Within HSE06, MgCd2Te2Se (space group P1, triclinic) is found to have a density of 4.980 g/cm³, a mean distance to the nearest neighbour of 2.681 Å, a lattice constant a of 7.804 Å, a lattice constant b of 7.809 Å, a lattice constant c of 7.813 Å and a mean distance from Te to its 4 nearest neighbours of 2.816 Å.